At the DFT-PBEsol level, Fe2PtNi5 (space group P4/mmm) shows a net magnetization of 1.19 μB/atom.
According to AM05, RhCo (space group P-6m2) has a net magnetization of 1.15 μB/atom.